Simulation summary

At the DFT (r2SCAN) level, BaCuAgSnS3Se (P1) (remark: doubtful: the cell and its end members may not have kept one structure) shows an enthalpy of mixing ΔH_mix from the P1 end members BaAg2SnS3Se and BaCu2SnS3Se of 4.419 meV atom⁻¹.